With r2SCAN + SOC, we obtain for In2GeSe (I-42d) (remark: The undoped crystal's own electrons and holes change the coefficient by 10 μV/K or more up to 10¹⁸ per cm³ at 300 K, up to 10¹⁹ at 600 K and up to 10²⁰ at 900 K, and the second set's often at heavier doping and lower temperature too. Those values, of which some even have their sign reversed, hang on the gap, and on giving electrons and holes the same relaxation time. r2SCAN usually makes a gap too narrow. HSE06 gives these bands a gap of 0.43 eV) a S_a (undoped, 300 K) of -200 μV K⁻¹, a S_a (undoped, 600 K) of -110 μV K⁻¹, a S_a (undoped, 900 K) of -89 μV K⁻¹, an undoped c-axis Seebeck coefficient at 300 K of -199 μV K⁻¹, an undoped c-axis Seebeck coefficient at 600 K of -110 μV K⁻¹ and an undoped c-axis Seebeck coefficient at 900 K of -86 μV K⁻¹.
With HSE06 + SOC, we obtain for ordered Ag₂Te₀.₇₅Se₀.₂₅ (P1, No. 1) a carrier concentration n = p in the undoped material at 300 K of 2.1e+14 per cm³, a carrier concentration n = p in the undoped material at 600 K of 1.4e+17 per cm³ and a carrier concentration n = p in the undoped material at 900 K of 1.6e+18 per cm³.